crystal; case; theory; remark; result
amorphous SiO2 surface bearing 4.1 OH groups per nm²; "HfCl4 adsorbed on a full inhibitor layer of benzoic acid (bound by PhCOOH + OH* → C7H5O2* + H2O; 3.4 per nm²), 1.45 nm² of surface per supercell"; transition-state theory on HSE06-D3(BJ)//r²SCAN+rVV10; "not checked against measurements; one patch of a glass that a learned potential made; the slab has a lower form; with estimated vibrations"; "molecular desorption activation energy from the local Arrhenius slope at 250 °C 1.06 eV; lg(k_des/s⁻¹), molecular desorption, T = 150 °C 5.3; lg(k_des/s⁻¹), molecular desorption, T = 250 °C 7.8; lg(k_des/s⁻¹), molecular desorption, T = 350 °C 9.4"
amino-functionalized HfO2(001) (monoclinic phase, μ-NH2 coverage 3.8/nm², μ-OH coverage 3.8/nm²); reaction Ru(EtCp)2 → Ru(EtCp)* + EtCp* (Ru(EtCp)2 = bis(ethylcyclopentadienyl)ruthenium), 1.06 nm² of surface per supercell; HSE06-D3(BJ)//r²SCAN+rVV10; "r2SCAN+rVV10 missed its lab check on barriers; a lower path may exist; crowded by its periodic images; the slab has a lower form"; "reaction barrier from the adsorbed state 3.33 eV; transition-state energy referenced to the reactants at infinite separation 2.13 eV"
bare TiN(100) surface; full inhibitor layer of 1,3-diisopropylimidazol-2-ylidene (bound by IiPr → C9H15N2* + ½ H2), 1.78 nm² periodic slab, molecular surface concentration 1.7 nm⁻²; RPBE//r²SCAN+rVV10; "r2SCAN+rVV10 missed its lab check on layers' densities and losses; its electronic state is in doubt"; average reaction energy per molecule 0.87 eV
bare W(110) slab; "reaction Hf(NMe2)4 → Hf(NMe2)3* + NMe2* (Hf(NMe2)4 = tetrakis(dimethylamido)hafnium) at a full inhibitor layer of diethyl disulfide (bound by Et2S2 → 2 C2H5S*; 2.7 per nm²), less one molecule per cell,, 1.48 nm² of surface per supercell"; r²SCAN+rVV10; "not checked against measurements; the inhibitors move aside, over an unknown barrier; the reference layer relaxed to a lower form"; reaction energy from the separated reactants to the adsorbed products -0.52 eV
bare Ru(10-10) slab; "reaction Hf(NMe2)4 → C8H23HfN4* + H* (by C-H scission; Hf(NMe2)4 = tetrakis(dimethylamido)hafnium), at a gas pressure of 10 Pa, in a 0.92 nm² simulation cell"; transition-state theory on optB88-vdW//r²SCAN+rVV10; "r2SCAN+rVV10 missed its lab check on sticking probabilities; crowded by its periodic images; its electronic state is in doubt; r2SCAN+rVV10's magnetism here may be an artefact"; "Arrhenius activation energy referenced to the adsorbed state at 250 °C 0.24 eV; log10 of the surface reaction rate constant relative to the adsorbed state, k in s⁻¹, T = 250 °C 10.6; log10 of the backward rate constant (s⁻¹) at 250 °C 5.8; log10 of the reactive sticking coefficient at 250 °C 0.0"
bare Cu(111); "reaction Ru(EtCp)(NC4H4) → C11H12NRu* + H* (by C-H scission; Ru(EtCp)(NC4H4) = (ethylcyclopentadienyl)(pyrrolyl)ruthenium) at a full inhibitor layer of butanethiol (bound by BuSH → C4H9S* + ½ H2; 6.1 per nm²), less one molecule per cell,, 1.48 nm² cell"; optB88-vdW//r²SCAN+rVV10; not checked against measurements; "transition-state energy referenced to the reactants at infinite separation 2.38 eV; reaction barrier from the adsorbed state 3.24 eV; inhibitor-induced shift in transition-state energy (inhibited minus uninhibited surface, each at its best site) 1.93 eV; reaction energy from the separated reactants to the adsorbed products 1.85 eV"